hexagonal Ca<sub>2</sub>Pd<sub>7</sub>Al<sub>12</sub> [P-6] by r2SCAN => avg. Bader vol. (Ca) 14.0 Å³, avg. Bader vol. (Pd) 30.1 Å³, avg. Bader vol. (Al) 9.6 Å³